* ScFe2Co4Pt9 (P4/mmm, no. 123): DFT-r2SCAN (remark: the magnetic order is undecided) max. atomic moment 3.31 Bohr magnetons, magnetization 0.90 T, spin polarization ratio at the Fermi energy (absolute value) 46 %, lowest energy among non-FM spin configurations, referenced to FM 0.0 meV per magnetic atom
* CuAsS2 (Pnma, no. 62): r²SCAN+rVV10 magnetization M 0.00 μB per atom
* orthorhombic dysprosium orthoaluminate: DFT-r2SCAN (remark: 4f moments left out) magnetization M 0.00 μB per atom
* ZrPo3 (P21/m): r²SCAN+D4 shear modulus μ 15 GPa, Young's modulus (Y) 38 GPa
* rhombohedral lanthanum gallium oxide: DFT-HSE06 formation enthalpy -2.79 eV atom⁻¹
* TiWO5 (C2/m, no. 12), (101)-oriented surface, on: cation: r²SCAN+U energy change upon H2O adsorption on a metal or metalloid ion -0.63 eV, energy change upon NH3 adsorption on a metal or metalloid ion -0.82 eV, E_ads(H2O) − E_ads(NH3) on a metal or metalloid ion 0.19 eV
* Ti5V4C6 (C2/m), no spin: DFT-r2SCAN cell volume per atom 11.0 Å3/atom
* Sn3GeO8 (P-421m): DFT-HSE06 theoretical min. direct gap 2.83 eV, theoretical band gap with SOC 2.83 eV